Simulation summary

1. ferroelectric orthorhombic HfO<sub>2</sub>, Si<sub>Hf</sub>–Va<sub>O</sub>, lowest-energy structure taken separately for each charge: r2SCAN meta-GGA (remark: its two charges lie on unlike sites or axes; not checked against measurements) transition level above valence band (+1/0) 3.56 eV, pressure coefficient of the transition level's height above the valence band (+1/0) 64 meV/GPa, pressure coefficient of the transition level's depth below the conduction band (+1/0) -53 meV/GPa
2. 4H-SiC (P63mc), Be on C's site, on the 2a site with 4 Si neighbours at a mean 1.89 Å: DD-RSH-CAM (remark: a charge may not be stable) transition level above valence band (+4/+3) 0.89 eV, transition level below conduction band (+4/+3) 2.45 eV, transition level above valence band (+3/+2) 1.01 eV, transition level below conduction band (+3/+2) 2.33 eV, transition level above valence band (+2/+1) 1.25 eV, transition level below conduction band (+2/+1) 2.09 eV
3. Ag on Sn's site in free-standing monolayer SnO: dielectric-dependent range-separated hybrid r2SCAN (remark: such values missed their lab check) transition level above valence band (0/-1) 1.80 eV, transition level below conduction band (0/-1) 3.82 eV, transition level relative to the vacuum level (0/-1) -5.25 eV
4. beta-Si<sub>3</sub>N<sub>4</sub> (No. 176), Re<sub>Si</sub>, total magnetic moment 0 μB for q = -3 and 1 μB for q = -4: HSE06 hybrid DFT (remark: one charge is never the lowest (negative U); an unsure charge correction) transition level above valence band (-3/-4) 5.34 eV, transition level below conduction band (-3/-4) 0.43 eV
5. nitrogen substituting for oxygen in amorphous InGaZnO<sub>4</sub> with a low density of 5.24 g/cm³, at an O site with original bond lengths of 1.86 and 1.89 Å (Zn–O) and 2.05 Å (In–O): r2SCAN meta-GGA (remark: a learned potential made the glass; not checked against measurements, and a related check on crystals missed; one site in one model) transition level above valence band (+1/-1) 0.53 eV
6. nickel atom replacing molybdenum in a free-standing 2H-MoSe<sub>2</sub> monolayer: r2SCAN+rVV10 (remark: such values missed their lab check) transition level above valence band (+1/0) 0.09 eV, transition level below conduction band (+1/0) 1.48 eV, transition level relative to the vacuum level (+1/0) -5.49 eV, transition level above valence band (0/-1) 1.08 eV, transition level below conduction band (0/-1) 0.49 eV, transition level relative to the vacuum level (0/-1) -4.50 eV
7. an extra Ca atom in amorphous AlN, mean over cells' lowest sites: PBEsol on r2SCAN geometries (remark: not checked against measurements; a learned potential made the glass; a charge between them is left out, as it didn't stay on the guest) transition level above valence band (+2/0) 1.44 eV
8. extra Ru atom in OSG (SiCOH) in which one quarter of the bridges are CH<sub>2</sub>, average of the lowest-energy sites of the cells: DD-PBE0 on r2SCAN geometries (remark: not checked against measurements; the glass is a bond-switching model) transition level above valence band (+2/+1) 2.15 eV
9. α-Al<sub>2</sub>O<sub>3</sub> (No. 167), Sb<sub>Al</sub>, total magnetic moment 0 μB for q = +2 and 1 μB for q = +1: HISS (remark: one charge is never the lowest (negative U); this method missed its lab check) transition level above valence band (+2/+1) 5.22 eV, transition level below conduction band (+2/+1) 4.22 eV
10. diamond cubic Si (No. 227), Y<sub>Si</sub>, total magnetic moment 1 μB for q = 0 and 0 μB for q = -1: HSE06 hybrid DFT transition level above valence band (0/-1) 0.49 eV, transition level below conduction band (0/-1) 0.65 eV
11. monoclinic ZrO2 (P21/c), Cr on Zr's site, net spin 2 μB at charge 0 and 3 μB at charge -1: r2SCAN meta-GGA (remark: this method missed its lab check) transition level above valence band (0/-1) 1.21 eV, transition level below conduction band (0/-1) 2.94 eV
12. Ti adatom on free-standing monolayer InSe: rev-vdW-DF2 (remark: such values missed their lab check) transition level above valence band (+2/+1) -0.42 eV, transition level below conduction band (+2/+1) 1.89 eV, transition level relative to the vacuum level (+2/+1) -6.58 eV, transition level above valence band (+1/0) 0.61 eV, transition level below conduction band (+1/0) 0.85 eV, transition level relative to the vacuum level (+1/0) -5.55 eV
13. zincblende GeSi (F-43m), Er-on-Ge substitution: HSE06 hybrid DFT (remark: not converged with the cell's size; a charge may not be stable; not checked against measurements; 4f levels left out) transition level above valence band (+1/0) 0.16 eV, transition level below conduction band (+1/0) 0.93 eV, transition level above valence band (0/-1) 0.25 eV, transition level below conduction band (0/-1) 0.85 eV
14. Mo-site Co paired with a neighbouring S vacancy in free-standing ML 2H-MoS<sub>2</sub>: HSE06 hybrid DFT (remark: such values missed their lab check) transition level above valence band (-1/-2) 2.43 eV, transition level below conduction band (-1/-2) -0.21 eV, transition level relative to the vacuum level (-1/-2) -3.94 eV
15. bixbyite In<sub>2</sub>O<sub>3</sub>, Co<sub>In</sub>, lowest-energy structure taken separately for each charge: DD-r2SCAN (remark: not checked against measurements) transition level above valence band (+1/0) 1.06 eV, pressure coefficient of the transition level's height above the valence band (+1/0) 25 meV/GPa, pressure coefficient of the transition level's depth below the conduction band (+1/0) 11 meV/GPa
16. arsenic atom replacing sulfur in a free-standing 2H-WS<sub>2</sub> monolayer: HSE06 hybrid DFT (remark: such values missed their lab check) transition level above valence band (0/-1) 0.64 eV, transition level below conduction band (0/-1) 1.73 eV, transition level relative to the vacuum level (0/-1) -5.48 eV
17. As2Se3 (C2/m), interstitial Si: r2SCAN+rVV10 with HSE06 band edges (remark: a charge may not be stable; a lower state may be missing; this method missed its lab check) transition level above valence band (+4/+2) 0.04 eV, transition level below conduction band (+4/+2) 1.02 eV
18. H adatom on free-standing monolayer GaSe: rev-vdW-DF2 (remark: the same atoms are lower as another defect; such values missed their lab check) transition level above valence band (+1/-1) 1.31 eV, transition level below conduction band (+1/-1) 0.55 eV, transition level relative to the vacuum level (+1/-1) -4.70 eV
19. ferroelectric LiTaO<sub>3</sub>, S<sub>O</sub>: r2SCAN with HSE06 band edges (remark: the host's gap is unsure) transition level above valence band (+4/+2) 2.21 eV, transition level below conduction band (+4/+2) 3.23 eV, transition level above valence band (+2/0) 2.59 eV, transition level below conduction band (+2/0) 2.85 eV
20. W-site Co paired with a neighbouring Se vacancy in free-standing ML 2H-WSe<sub>2</sub>: rev-vdW-DF2 (remark: such values missed their lab check) transition level above valence band (-1/-2) 1.88 eV, transition level below conduction band (-1/-2) -0.28 eV, transition level relative to the vacuum level (-1/-2) -3.43 eV
21. zinc-blende AlP (F-43m), Sb on P's site: HSE06 hybrid DFT (remark: not converged with the cell's size) transition level above valence band (+1/0) 0.15 eV, transition level below conduction band (+1/0) 2.13 eV
22. rock-salt MgO, F<sub>i</sub>: HSE06 hybrid DFT (remark: a lower state may be missing; the guest may have taken a host atom's site; the host's gap may be too narrow; this method missed its lab check) transition level above valence band (+1/-1) 3.01 eV, transition level below conduction band (+1/-1) 3.52 eV
23. rhombohedral LiNbO<sub>3</sub> (No. 161), Mg<sub>i</sub>: DD-RSH-CAM (remark: a lower state may be missing; the guest may have taken a host atom's site; this method missed its lab check) transition level above valence band (+2/+1) 5.24 eV, transition level below conduction band (+2/+1) 1.05 eV
24. zinc-blende GaAs (F-43m), Ag on Ga's site: DD-RSH-CAM (remark: spin-orbit coupling matters here, and is left out; may be too deep; less sure for a partly filled d or f shell) transition level above valence band (0/-1) 0.37 eV, transition level below conduction band (0/-1) 1.20 eV, transition level above valence band (-1/-2) 0.77 eV, transition level below conduction band (-1/-2) 0.80 eV [experiment: GaAs (F-43m): defect level above the valence band = 0.238 eV (single crystal, for Ag, acceptor), defect level above the valence band = 0.238 eV (for Ag, acceptor, substitutional on Ga site, luminescence), defect level above the valence band = 0.238 eV (for Ag, acceptor, second of two levels)]
25. zinc atom replacing molybdenum in a free-standing 2H-MoTe<sub>2</sub> monolayer: HSE06 hybrid DFT (remark: such values missed their lab check) transition level above valence band (+1/0) 0.21 eV, transition level below conduction band (+1/0) 1.36 eV, transition level relative to the vacuum level (+1/0) -5.00 eV, transition level above valence band (0/-1) 0.87 eV, transition level below conduction band (0/-1) 0.70 eV, transition level relative to the vacuum level (0/-1) -4.35 eV
26. free-standing ML h-BN containing the O_B–H adatom complex: HSE06 hybrid DFT (remark: the same atoms are lower as another defect; such values missed their lab check) transition level above valence band (+1/0) -0.31 eV, transition level relative to the vacuum level (+1/0) -6.88 eV, transition level above valence band (0/-1) 4.08 eV, transition level relative to the vacuum level (0/-1) -2.48 eV
27. Ta on Zr's site beside an adatom of H in free-standing monolayer 1T-ZrS2: rev-vdW-DF2 (remark: such values missed their lab check) transition level above valence band (+2/+1) 0.56 eV, transition level below conduction band (+2/+1) 0.58 eV, transition level relative to the vacuum level (+2/+1) -6.03 eV, transition level above valence band (+1/0) 0.96 eV, transition level below conduction band (+1/0) 0.18 eV, transition level relative to the vacuum level (+1/0) -5.63 eV
28. one H adatom on unsupported puckered single-layer SnSe: rev-vdW-DF2 (remark: such values missed their lab check) transition level above valence band (+1/-1) 0.49 eV, transition level below conduction band (+1/-1) 0.53 eV, transition level relative to the vacuum level (+1/-1) -4.05 eV
29. monoclinic HfZrO<sub>4</sub> (No. 7), W<sub>Hf</sub>–Va<sub>Zr</sub>, ordered alloy, lowest-energy configuration for each charge state: r2SCAN meta-GGA (remark: its two charges lie on unlike sites or axes; not checked against measurements) transition level above valence band (-3/-4) 3.76 eV, pressure coefficient of the transition level's height above the valence band (-3/-4) 15 meV/GPa, pressure coefficient of the transition level's depth below the conduction band (-3/-4) -2 meV/GPa
30. diamond-cubic Ge (Fd-3m), Sb on Ge's site: r2SCAN with HSE06 band edges + a hydrogenic model with r2SCAN's band mass (remark: an unsure finite-size correction; spin-orbit coupling matters here, and is left out; too shallow, from the light mass at Γ; this method missed its lab check) transition level above valence band (+1/0) 0.76 eV, transition level below conduction band (+1/0) 0.00 eV [experiment: Ge (Fd-3m): defect level below the conduction band = 9.6 meV (for Sb, donor, approximate), defect level below the conduction band = 9.6 meV (for Sb, donor ground state)]
31. cadmoselite (CdSe), P<sub>Se</sub>: r2SCAN+rVV10 with HSE06 band edges + a polaron self-interaction correction (remark: spin-orbit coupling matters here, and is left out; may be too deep; this method missed its lab check) transition level above valence band (0/-1) 0.55 eV, transition level below conduction band (0/-1) 1.03 eV [experiment: CdSe (P63mc): defect level above the valence band = 120 meV (for P, acceptor)]
32. β-Ga<sub>2</sub>O<sub>3</sub> (No. 12), Ti<sub>Ga</sub>, 4i lattice site, nearest-neighbour shell of 6 O atoms, mean separation 2.00 Å: HSE06 hybrid DFT (remark: less sure for a partly filled d or f shell; the host's gap may be too narrow; this method missed its lab check) transition level above valence band (+1/0) 3.52 eV, transition level below conduction band (+1/0) 0.70 eV